DFT (r2SCAN) gives Si_Y–V_O in cubic Y2O3 (charge +1, C1 symmetry, local vibrational mode: the 3rd highest of 3, mainly a stretch of O-Si) (remark: its lab check passed, but had no case like this; may lie within the host's longitudinal optical band) an isotopic shift Δν in the harmonic approximation (³⁰Si relative to ²⁸Si at the Si atom of the defect) of -3.1 cm⁻¹.

hybrid DFT (HSE06) gives Li_Al–Ti_Al in 2H-AlN (charge +1, spin 1, about C1 symmetry, nucleus: Al with 4 N at 1.87 to 1.89 Å, 1.89 Å from the atom with the most spin) (remark: the ground state is unsure; the isotropic part lacks core polarization) a smallest-magnitude principal component of A(²⁷Al) of -13.0 MHz, an intermediate-magnitude principal value of the ²⁷Al hyperfine tensor of -15.1 MHz and a largest-magnitude principal value of the ²⁷Al hyperfine tensor of -15.6 MHz.

LC-ωPBE-D3(BJ)/SMD//B3LYP-D4 gives aqueous-phase scission of the tungsten–oxygen bond in WO2(OH)-OWO2OH (a molecular model for WO3) by the F⁻ ion (1 explicit waters added, 1 mol/L etchant, incoming group attaches to the metal first) (remark: this method missed its lab check; includes the metal's uptake of water; the metal may hold too few waters; with so few waters the separated reactants lie too high, so the etchant seems too reactive; forms with a further bridge, which can be much lower, were left out) a complexation free energy at 25 °C (reactant complex minus separated reactants) of -57.4 kJ/mol, a Gibbs free energy difference ΔG at 25 °C of transition state 1 (W-F formation accompanied by H transfer) with respect to the sum of the isolated reactants of -50.7 kJ/mol, a Gibbs free energy of the intermediate (bond intact, new non-water ligand on the metal) relative to the separated reactants at 25 °C of -95.0 kJ/mol and a G_rel of the product complex (25 °C, reference: infinitely separated reactants) of -56.7 kJ/mol.

harmonic transition-state theory on rev-vdW-DF2 gives the reaction Ir(C2H4)2(acac)* → Ir(CH3C(O)CC(CH3)O)(C2H4)2* + H* on Ir(111) precovered with 5.0 C2H5 per nm² (1.61 nm² cell, acac: acetylacetonate) (remark: this method missed its lab check on clean surfaces' barriers; the barrier may be far too high, as the top wasn't joined to the reactant; no saddle, as the path falls straight to the products; may be too fast, as any rise to the separated fragments isn't counted) a log₁₀ of the forward rate constant k_f (s⁻¹) at 200 °C of -15.1, a log₁₀ of the forward rate constant k_f (s⁻¹) at 300 °C of -10.8 and a log₁₀ of the forward rate constant k_f (s⁻¹) at 400 °C of -7.7.

r2SCAN+rVV10 predicts that an isolated slab with 6 metal-atom layers built from bulk P42/nmc ZrO2 in the (101) orientation (orientation given for a 3.6 × 3.6 × 5.2 Å bulk cell, uncapped, barium doping in the outermost cation plane, 1 Ba in place of Zr with 1 oxygen vacancy per 45 Å² cell) (remark: not checked against measurements; the k-mesh can miss a band edge) has a dopant-side surface ionization potential of 5.68 eV, a VBM depth below the far-side vacuum level of 6.92 eV, an electron affinity (EA) at the face closest to the dopants of 1.65 eV, an E_EA at the face opposite the dopant side of 2.89 eV and a computed bandgap (counting any surface states) of 4.03 eV.

DFT (r2SCAN) gives an O atom (bonded to 3 Ga; 3.64 Å from the defect) (the higher in coupling of 2 such) at interstitial H (charge +1; as a hydroxyl; nearest metals Ga at 2.3 Å, Ga at 2.4 Å, Ga at 2.6 Å, Ga at 3.3 Å and Ga at 3.3 Å) in non-crystalline Ga-Zn oxide of metal composition Ga:Zn = 2:1 (remark: such values missed their lab check; a learned potential made the glass) a ¹⁷O quadrupole coupling constant (C_Q) of 4.89 MHz and an EFG tensor asymmetry of 0.66.

DD-PBE0 on HSE06 geometries predicts that Os_Hf in monoclinic HfO2 (charge -1, spin 1/2, about C1 symmetry, nucleus: Hf with 7 O at 2.05 to 2.23 Å, 3.16 Å from the atom with the most spin) (remark: hardly checked against measurements for such a metal; the isotropic part lacks core polarization) has a ¹⁷⁷Hf Fermi contact hyperfine interaction of 19.0 MHz and a ¹⁷⁷Hf anisotropic hyperfine parameter b (A∥ = a + 2b) of 0.44 MHz.

RPBE//rev-vdW-DF2 predicts that the reaction Si2Cl6* → SiCl2SiCl3* + Cl* on Si-terminated PtSi(011) (axes b < a < c) precovered with 3.8 CH3 per nm² (in-plane cell area 1.58 nm²) (remark: DFT didn't follow the whole path; the reactant is unbound in this method, so this means little) has an activation energy from the adsorbed reactant of 0.98 eV.

hybrid DFT (HSE06) gives P on O's site in beta-Ga2O3 (C2/m) (on the O site with 3 Ga neighbours at a mean 1.91 Å, net spin 0 μB at charge +3 and 1 μB at charge +2, in a metastable form at charge +3) (remark: it has rearranged away from the named sites; one charge is never the lowest (negative U); such energies were too low in their lab check) a vertical absorption energy for exciting an electron from the defect at charge +2 to the conduction band of 3.84 eV.

LAK with a full core hole on r2SCAN geometries gives the mean spectrum of 8 random O atoms in a-InGaZnO4 obtained at a quenching rate of 270 K ps⁻¹ (pristine, quenched model 7, 1 eV broadening, energies calibrated against the measured ZnO peak) (remark: not checked against measurements; a learned potential made the glass) a cross-section at the top of the only O K-edge NEXAFS peak of 0.94 Mb.

DFT (PBEsol) predicts that Ca migration along the Σ5 (210)[001] symmetric tilt grain boundary in fcc Rh (remark: the same calculation in r2SCAN missed its lab check; may depend on the cell's width) has an activation energy in the easiest direction minus the bulk value of -0.49 eV and a difference between grain-boundary and bulk activation energies plus segregation energy (lowest-barrier direction) of -2.42 eV.

r2SCAN+rVV10 predicts that octafluorocyclobutane adsorbed on bare wurtzite ZnO(10-10) (molecular adsorption, coverage 0.75 nm⁻²) (remark: not checked against measurements) has an E_ad (negative values indicate attraction to the surface) of -0.59 eV.